Crystal	System	Functional	Remark	Segregation energy from the film's middle (negative if favorable) [eV per Sn]
free-standing ZrO$_{2}$ slab (parent phase: tetragonal P42/nmc, orientation: (101), cation layers: 6)	indexed on a 3.6 × 3.6 × 5.2 Å cell, bare, doped with 1 Sn for Zr per 45 Å² cell, dopants in the second cation layer	r²SCAN on r²SCAN+rVV10 geometries	the same calculation in r2SCAN+rVV10 missed its lab check	-0.037